First-principles data

formula & symmetry & case & theory & remark & defect formation energy [eV] \\
\hline
TaW$_{3}$Si$_{8}$ & C2/m & neutral vacancy on the Si sublattice (V$_\text{Si}$) (site 2 of 4), supercell size: 36 atoms, reference: pure elements & GGA-PBE & - & 2.71 \\
MgCl$_{2}$ & P4$_{2}$/mnm & neutral Mg interstitial (Mg$_\text{i}$), biaxially strained by -1% in the (001) plane, supercell of 24 atoms, magnesium-rich & GGA-PBE & - & 3.03 \\
trigonal Te & P3$_{1}$21 & neutral Te interstitial (Te$_\text{i}$), supercell size: 27 atoms, reference: pure elements & r2SCAN+rVV10 & doubtful: it includes the strain energy of another functional's geometry & 2.93 \\
Pt$_{2}$Si & Fmmm & neutral vacancy on the Pt sublattice (V$_\text{Pt}$), biaxially strained by +1.2% in the (110) plane, supercell of 24 atoms, platinum-rich & GGA-PBEsol & - & 2.07 \\
LaPt$_{4}$In & I$\bar{4}$m2 & neutral vacancy on the In sublattice (V$_\text{In}$), referenced to the elemental phases, 24 atoms per supercell, biaxial ε$_{∥}$ = +1% in (001) & GGA-PBEsol & - & 0.98 \\
Na2Ti2Sb2O & I4/mmm & neutral Na-on-Ti antisite, 35-atom cell, from the pure elements & rSCAN & doubtful: it includes the strain energy of another functional's geometry & 1.38 \\
SnSi$_{5}$C$_{4}$Ge$_{2}$ & P3m1 & neutral Sn-on-Si antisite (Sn$_\text{Si}$) (site 3 of 5), supercell size: 36 atoms, reference: pure elements & GGA-PBE & - & 1.78 \\
CoNi$_{2}$B$_{3}$ & Amm2 & neutral vacancy on the B sublattice (V$_\text{B}$) (site 1 of 4), supercell size: 36 atoms, reference: pure elements & PET-OMAD-S (machine-learned potential) & - & 0.71 \\
MgCdZnS$_{3}$ & P3m1 & neutral H interstitial (H$_\text{i}$), supercell size: 24 atoms, reference: pure elements & PET-OMat-S (machine-learned potential) & - & 1.57 \\
Mg$_{2}$ZnPAs & P3m1 & neutral Zn-on-P antisite (Zn$_\text{P}$), supercell size: 30 atoms, reference: pure elements & PET-OMat-S+D3(BJ) (machine-learned potential) & - & 2.86 \\
hexagonal LiIO$_{3}$ & - & neutral vacancy on the Li sublattice (V$_\text{Li}$), supercell size: 30 atoms, reference: pure elements & BLYP & doubtful: it includes the strain energy of another functional's geometry & 5.07 \\
Si5C3Ge2 & P3m1 & neutral Si-on-C antisite (site 1 of 3), 30-atom cell, from the pure elements & GGA-PBE & - & 0.69 \\
Sc$_{2}$O$_{3}$ & R$\bar{3}$c & neutral vacancy on the O sublattice (V$_\text{O}$), in the oxygen-rich limit, using a cell of 40 atoms & r2SCAN+rVV10 & doubtful: it includes the strain energy of another functional's geometry & 7.27 \\
rocksalt AgBr & Fm$\bar{3}$m & neutral Cu interstitial (Cu$_\text{i}$), in the silver-rich limit, using a cell of 32 atoms & GGA-PBEsol & - & 1.54 \\
PbSnSTe & R3m & neutral Sn vacancy, 28-atom cell, from the pure elements & DFT-LDA & doubtful: it includes the strain energy of another functional's geometry & 1.75 \\
Ti$_{3}$V$_{2}$Si$_{3}$ & P6$_{3}$/mcm & neutral vacancy on the vanadium sublattice (v$_\text{V}$), supercell size: 32 atoms, reference: pure elements & GGA-PBE & doubtful: it includes the strain energy of another functional's geometry & 2.70 \\
In$_{2}$Ga$_{3}$AlP$_{6}$ & P1 & neutral vacancy on the Ga sublattice (V$_\text{Ga}$) (site 3 of 3), supercell size: 24 atoms, reference: pure elements & GGA-PBE & doubtful & 4.05 \\
K$_{4}$NaCl$_{5}$ & I4/m & neutral H interstitial (H$_\text{i}$), supercell size: 30 atoms, reference: pure elements & GGA-PBEsol & - & 2.28 \\
LaCu$_{2}$Ge$_{2}$ & I4/mmm & neutral vacancy on the Ge sublattice (V$_\text{Ge}$), supercell size: 25 atoms, reference: pure elements & r2SCAN meta-GGA & - & 2.31 \\
HfZrTi$_{4}$N$_{6}$ & C2/m & neutral Hf-on-Ti antisite (Hf$_\text{Ti}$) (site 1 of 2), supercell size: 24 atoms, reference: pure elements & r2SCAN+SOC & doubtful: it includes the strain energy of another functional's geometry & 0.16 \\
Sc$_{5}$Ta$_{5}$Ge$_{6}$ & Pm & neutral vacancy on the Ta sublattice (V$_\text{Ta}$) (site 1 of 4), supercell size: 32 atoms, reference: pure elements & r2SCAN+D3(BJ) & doubtful: it includes the strain energy of another functional's geometry & 2.09 \\
In$_{3}$P$_{2}$As & P3m1 & neutral In-on-P antisite (In$_\text{P}$) (site 2 of 4), supercell size: 36 atoms, reference: pure elements & PET-OMAD-S (machine-learned potential) & - & 2.30 \\
TiMoS$_{2}$Se$_{2}$ & P3m1 & neutral Ti-on-Mo antisite (Ti$_\text{Mo}$), supercell size: 24 atoms, reference: pure elements & PBE+D3(BJ) & - & -0.40 \\
SnSi2CGe2 & P3m1 & neutral Si-on-Ge antisite (3-fold site), under -2% of biaxial strain in the (0001) plane (on the ordered crystal's own axes), 54-atom cell, from the pure elements & r2SCAN+D3(BJ)-ATM & - & -0.06 \\